Calculated properties

[r²SCAN+rVV10] a-SiO₂ (4.1 OH/nm²), etch step (*O)3SiF + HCl(g) + H2O(g) → (*O)2SiClF + *OH + H2O(g) (HCl breaking the Si-O back bond, with H2O as the proton's relay), at the Si atom initially bonded to one F (1.58 Å) and three O (1.60, 1.61, 1.63 Å), 1.63 Å bond cleaved, 1.45 nm² surface cell (remark: this method missed its lab check on barriers; a lower path may exist; one patch of a glass that a learned potential made; one site of one small amorphous model; the reference surface relaxed to a lower form; the surface is metastable, as it has a lower form): E(TS) − E(adsorbed reactants) = 1.15 eV, transition-state energy relative to the separated reactants = 0.08 eV, reverse activation barrier with respect to the adsorbed final state = 1.62 eV, ΔE_overall (maximum of later-state minus earlier-state energy, incl. desorption) = 1.15 eV
[rev-vdW-DF2//r²SCAN+rVV10] Si(110), with one H on each top Si atom, reaction Si-H* + SiHCl3 → Si-SiHCl2* + HCl, 1.25 nm² cell (remark: r2SCAN+rVV10 missed its lab check on barriers): ETS − EIS, with the adsorbed state as initial state (IS) = 2.36 eV, transition-state energy relative to the separated reactants = 2.07 eV
[HSE06-D3(BJ)//r²SCAN+rVV10 with a CCSD(T) cluster correction] (0001)-oriented β-Si₃N₄ covered by OH and NH species at respective areal densities of 6.0 and 6.0 per nm², etch step (*N)2(*NH)Si(OH) + H2O(g) → (*N)(*NH)Si(OH)2 + *NH (H2O breaking the Si-N back bond (to *N)), 1.50 nm² supercell (remark: r2SCAN+rVV10 missed its lab check on barriers; the surface is metastable, as it has a lower form): E(TS) − E(adsorbed reactants) = 2.10 eV, transition-state energy relative to the separated reactants = 1.55 eV, ΔE‡_rev = 0.92 eV
[rev-vdW-DF2//r²SCAN+rVV10] H-terminated Si₀.₅Ge₀.₅(100)-(2×1) (one H per dimer atom), reaction Ge-H* + BCl3 → Ge-Cl* + BHCl2, 1.22 nm² surface unit cell (remark: r2SCAN+rVV10 missed its lab check on barriers; one random arrangement of the alloy): ETS − EIS, with the adsorbed state as initial state (IS) = 0.38 eV, transition-state energy relative to the separated reactants = 0.11 eV
[HSE06-D3(BJ)//r²SCAN+rVV10] Cl-covered Ge(111), reaction SiH4(g) + Cl* → SiH3* + HCl(g) (exchange with a surface group; the two bonds swap partners) at a surface Ge atom, surface cell area 1.25 nm² (remark: not checked against measurements): surface reaction barrier from the adsorbed reactant, E_act = 2.40 eV, transition-state energy relative to the separated reactants = 2.22 eV, Eb,rev referenced to the adsorbed products = 2.40 eV, ΔE‡_overall, largest rise from any state to a subsequent one, desorption step included = 2.40 eV
[rev-vdW-DF2//r²SCAN+rVV10] fluorinated monoclinic HfO2(-111), with 18.3 F per nm², ligand transfer F* + SOCl2 → Cl* + SOFCl, which hands Cl to a top Hf atom (originally bonded to 5 F and 3 O), 1.31 nm² cell (remark: r2SCAN+rVV10 missed its lab check on barriers; a higher saddle may lie on the way; other bonds change too; the barrier may be largely the molecule's release from another site; the starting site has a lower form; the surface is metastable, as it has a lower form): forward activation barrier starting from the adsorbed reactant = 0.72 eV, transition-state energy relative to the separated reactants = 0.24 eV, reverse barrier height referenced to the adsorbed products = 0.01 eV, max_(i<j) (Ej − Ei) along the reaction path, including desorption = 0.93 eV
[optB88-vdW//r²SCAN+rVV10] clean Mo(110), reaction MoOF4 → MoF4* + O* at a full inhibitor layer of acetylacetone (enol) (bound by Hacac → C5H7O2* + ½ H2; 3.3 per nm²), 1.54 nm² surface unit cell (remark: not checked against measurements; from a constrained structure, not a true saddle; the adsorbed precursor is ionized, so this holds only at about one per cell): ETS − EIS, with the adsorbed state as initial state (IS) = 1.51 eV
[r²SCAN+rVV10] AlN(101̄0) passivated with NH₂ on Al and H on N, one on each top-layer atom, reaction N-AlMe2* + NH3 → N-AlMe(NH2)* + CH4 (co-reactant's ligand exchange; following N-H* + AlMe3 → N-AlMe2* + CH4; the grafted Al is bonded to one N and one NH2 of the surface), surface cell area 0.93 nm² (remark: this method missed its lab check on barriers; a higher saddle may lie on the way): surface reaction barrier from the adsorbed reactant, E_act = 1.60 eV, transition-state energy relative to the separated reactants = 1.21 eV, Eb,rev referenced to the adsorbed products = 1.94 eV
[rev-vdW-DF2//r²SCAN+rVV10] Pt(111) with 3.7 F/nm² on the terrace, etch step *PtF2 + *F → PtF3(g) (the Pt is an adatom, and takes F from the terrace), surface unit cell of 1.07 nm² (remark: not checked against measurements; its electronic state is in doubt): activation energy = 0.74 eV, reverse barrier height referenced to the adsorbed products = 1.04 eV